{"compound": "CaP2Si", "space_group": "P4_12_12, tetragonal", "system": "bismuth substituting for silicon", "method": "the study of a defect (r2SCAN, against HSE06's band edges)", "defect formation energy E_f (EF at midgap, most favorable chemical potentials) [eV]": 1.59}
{"compound": "YTa7O19", "space_group": "P-6c2", "system": "interstitial Na", "method": "the study of a defect (r2SCAN, against HSE06's band edges)", "defect formation energy E_f (EF at midgap, most favorable chemical potentials) [eV]": -1.16, "ΔEf of the interstitial (EF at mid-gap, μ of the pure element) [eV]": -2.89}
{"compound": "BiLa3O6", "space_group": "R-3, rhombohedral", "system": "iron interstitial defect", "method": "the study of a defect (r2SCAN, against HSE06's band edges)", "defect formation energy E_f (EF at midgap, most favorable chemical potentials) [eV]": 3.55, "ΔEf of the interstitial (EF at mid-gap, μ of the pure element) [eV]": 2.29}
{"compound": "Rb2S4U", "space_group": "I4/mmm, tetragonal", "system": "silver interstitial defect", "method": "the study of a defect (r2SCAN+rVV10, against HSE06's band edges)", "defect formation energy E_f (EF at midgap, most favorable chemical potentials) [eV]": 0.33, "ΔEf of the interstitial (EF at mid-gap, μ of the pure element) [eV]": 0.10}
{"compound": "Al2BiP", "space_group": "I-42d", "system": "interstitial Zn", "method": "the study of a defect (r2SCAN+rVV10, against HSE06's band edges)", "defect formation energy E_f (EF at midgap, most favorable chemical potentials) [eV]": 1.80, "ΔEf of the interstitial (EF at mid-gap, μ of the pure element) [eV]": 1.80}
{"compound": "Ir3Si5", "space_group": "P2_1/c, monoclinic", "system": "gallium substituting for silicon", "method": "the study of a defect (r2SCAN, against HSE06's band edges)", "defect formation energy E_f (EF at midgap, most favorable chemical potentials) [eV]": -0.15}
{"compound": "In4Te3", "space_group": "Pnnm, orthorhombic", "system": "zinc interstitial defect", "method": "the study of a defect (r2SCAN+rVV10, against HSE06's band edges)", "defect formation energy E_f (EF at midgap, most favorable chemical potentials) [eV]": 0.31, "ΔEf of the interstitial (EF at mid-gap, μ of the pure element) [eV]": 0.12}
{"compound": "O8P2SnSr", "space_group": "C2/c, monoclinic", "system": "silicon substituting for phosphorus", "method": "the study of a defect (r2SCAN, against HSE06's band edges)", "defect formation energy E_f (EF at midgap, most favorable chemical potentials) [eV]": 1.10}
{"compound": "cubic AlP", "system": "palladium substituting for aluminum", "method": "the study of a defect (r2SCAN, against HSE06's band edges)", "defect formation energy E_f (EF at midgap, most favorable chemical potentials) [eV]": 2.55}
{"compound": "La3InO6", "space_group": "Cmc21", "system": "interstitial Li", "method": "the study of a defect (r2SCAN, against HSE06's band edges, with one trapped carrier's self-interaction removed)", "defect formation energy E_f (EF at midgap, most favorable chemical potentials) [eV]": 0.00, "ΔEf of the interstitial (EF at mid-gap, μ of the pure element) [eV]": -1.42}
{"compound": "Bi14MoO24", "space_group": "P1", "system": "interstitial Be", "method": "the study of a defect (r2SCAN, against HSE06's band edges)", "defect formation energy E_f (EF at midgap, most favorable chemical potentials) [eV]": 0.37, "ΔEf of the interstitial (EF at mid-gap, μ of the pure element) [eV]": -3.45}
{"compound": "C5H4O2N4", "space_group": "P-1, triclinic", "system": "rhodium substituting for nitrogen", "method": "the study of a defect (r2SCAN+rVV10, against HSE06's band edges)", "defect formation energy E_f (EF at midgap, most favorable chemical potentials) [eV]": 2.32}
{"compound": "BiIn3S4", "space_group": "Cc, monoclinic", "system": "gold interstitial defect", "method": "the study of a defect (r2SCAN+rVV10, against HSE06's band edges)", "defect formation energy E_f (EF at midgap, most favorable chemical potentials) [eV]": 0.37, "ΔEf of the interstitial (EF at mid-gap, μ of the pure element) [eV]": 0.27}
{"compound": "Al4GeO8", "space_group": "C2/m, monoclinic", "system": "phosphorus interstitial defect", "method": "the study of a defect (r2SCAN, against HSE06's band edges)", "defect formation energy E_f (EF at midgap, most favorable chemical potentials) [eV]": 5.99, "ΔEf of the interstitial (EF at mid-gap, μ of the pure element) [eV]": 4.04}
{"compound": "Cu2O2S2Sr2Zn", "space_group": "I4/mmm, tetragonal", "system": "oxygen-site vacancy", "method": "the study of a defect (r2SCAN, against HSE06's band edges)", "defect formation energy E_f (EF at midgap, most favorable chemical potentials) [eV]": 1.64}
{"compound": "AsBePSn", "space_group": "Cc, monoclinic", "system": "tin-on-arsenic antisite", "method": "the study of a defect (r2SCAN, against HSE06's band edges)", "defect formation energy E_f (EF at midgap, most favorable chemical potentials) [eV]": 1.33}
{"compound": "stibioclaudetite (AsO3Sb)", "system": "germanium substituting for antimony", "method": "the study of a defect (r2SCAN+rVV10, against HSE06's band edges)", "defect formation energy E_f (EF at midgap, most favorable chemical potentials) [eV]": 1.60}
{"compound": "ordered PbZr0.8Ti0.2O3", "space_group": "Cm, monoclinic", "system": "scandium substituting for titanium", "method": "the study of a defect (r2SCAN, against HSE06's band edges)", "defect formation energy E_f (EF at midgap, most favorable chemical potentials) [eV]": -0.26}
{"compound": "Ca3MgO4", "space_group": "Cmmm, orthorhombic", "system": "interstitial magnesium", "method": "the study of a defect (r2SCAN, against HSE06's band edges)", "defect formation energy E_f (EF at midgap, most favorable chemical potentials) [eV]": 1.01, "ΔEf of the interstitial (EF at mid-gap, μ of the pure element) [eV]": 1.01}
{"compound": "Ga7Te10", "space_group": "R32, rhombohedral", "system": "cadmium interstitial defect", "method": "the study of a defect (r2SCAN+rVV10, against HSE06's band edges)", "defect formation energy E_f (EF at midgap, most favorable chemical potentials) [eV]": 1.11, "ΔEf of the interstitial (EF at mid-gap, μ of the pure element) [eV]": 0.18}
{"compound": "BeN4Si2Zn", "space_group": "I-4, tetragonal", "system": "nickel interstitial defect", "method": "the study of a defect (r2SCAN, against HSE06's band edges)", "defect formation energy E_f (EF at midgap, most favorable chemical potentials) [eV]": 4.31, "ΔEf of the interstitial (EF at mid-gap, μ of the pure element) [eV]": 3.99}
{"compound": "tetragonal S2Si", "space_group": "I-42d, tetragonal", "system": "iron substituting for silicon", "method": "the study of a defect (r2SCAN, against HSE06's band edges)", "defect formation energy E_f (EF at midgap, most favorable chemical potentials) [eV]": 0.74}
{"compound": "wurtzite CSi", "system": "germanium substituting for silicon", "method": "the study of a defect (r2SCAN, against HSE06's band edges)", "defect formation energy E_f (EF at midgap, most favorable chemical potentials) [eV]": 0.87}
{"compound": "Cu3PSe4", "space_group": "Pmn2_1, orthorhombic", "system": "hydrogen interstitial defect", "method": "the study of a defect (r2SCAN, against HSE06's band edges)", "defect formation energy E_f (EF at midgap, most favorable chemical potentials) [eV]": 1.80}
{"compound": "LiNbO3-type O3SnZn", "space_group": "R3c, rhombohedral", "system": "hydrogen interstitial defect", "method": "the study of a defect (r2SCAN, against HSE06's band edges)", "defect formation energy E_f (EF at midgap, most favorable chemical potentials) [eV]": -0.35}
{"compound": "ordered Ba0.25Sr0.75TiO3", "space_group": "I4mm, tetragonal", "system": "interstitial oxygen", "method": "the study of a defect (r2SCAN, against HSE06's band edges)", "defect formation energy E_f (EF at midgap, most favorable chemical potentials) [eV]": 2.82, "ΔEf of the interstitial (EF at mid-gap, μ of the pure element) [eV]": 1.72}
{"compound": "open-framework Si (Si24)", "space_group": "Cmcm, orthorhombic", "system": "vanadium substitutional", "method": "the study of a defect (r2SCAN, against HSE06's band edges)", "defect formation energy E_f (EF at midgap, most favorable chemical potentials) [eV]": 3.74, "E_form (lowest-energy defect site, midgap EF, growth conditions favouring the defect) [eV]": 3.74}
{"compound": "AlLu3O6", "space_group": "R-3, rhombohedral", "system": "zinc interstitial defect", "method": "the study of a defect (r2SCAN, against HSE06's band edges)", "defect formation energy E_f (EF at midgap, most favorable chemical potentials) [eV]": 2.73, "ΔEf of the interstitial (EF at mid-gap, μ of the pure element) [eV]": 2.73}
{"compound": "Ba3In2Sb4", "space_group": "Pnnm, orthorhombic", "system": "hydrogen interstitial defect", "method": "the study of a defect (r2SCAN+rVV10, against HSE06's band edges)", "defect formation energy E_f (EF at midgap, most favorable chemical potentials) [eV]": 1.19}
{"compound": "ordered In0.75Al0.25P", "space_group": "P-43m, cubic", "system": "hydrogen interstitial defect", "method": "the study of a defect (r2SCAN, against HSE06's band edges)", "defect formation energy E_f (EF at midgap, most favorable chemical potentials) [eV]": 1.74}
{"compound": "Hg2Se3Zn", "space_group": "Cc, monoclinic", "system": "chlorine interstitial defect", "method": "the study of a defect (r2SCAN+rVV10, against HSE06's band edges)", "defect formation energy E_f (EF at midgap, most favorable chemical potentials) [eV]": 1.24, "ΔEf of the interstitial (EF at mid-gap, μ of the pure element) [eV]": -0.07}
{"compound": "Ag3AsS4", "space_group": "Pmn21", "system": "interstitial Zn", "method": "the study of a defect (r2SCAN, against HSE06's band edges)", "defect formation energy E_f (EF at midgap, most favorable chemical potentials) [eV]": 2.02, "ΔEf of the interstitial (EF at mid-gap, μ of the pure element) [eV]": 0.08}